DFT results

HSE06 predicts that Bi5LaO9 (Cm) has a calculated smallest valence-to-conduction band separation at the same k-point of 2.13 eV.

r²SCAN+rVV10 predicts that the PdSe2I6(10-1) surface (P-1) has a surface energy per unit area of 0.2 J m-2.

r2SCAN gives CaIn2Cl4 (Pbam) an incompressibility of 11 GPa.

HSE06, with r²SCAN's spin-orbit correction gives diarsenic triselenide (C2/m) a calculated cell absorber Eg of 1.04 eV. As measured, As2Se3 (amorphous) has an optical gap of 1.76 eV (Tauc plot).

HSE06 predicts that K2Sn2S5 (C2/c) has a calculated smallest valence-to-conduction band separation at the same k-point of 2.61 eV.

r²SCAN+rVV10 predicts that cubic perovskite SrRbCl3 has an incompressibility of 24 GPa.

r2SCAN gives the InTi(101) surface (P4/mmm) a surface energy per unit area of 1.2 J m-2.

HSE06 predicts that GaAuO2 (R-3m) has a calculated smallest valence-to-conduction band separation at the same k-point of 2.98 eV.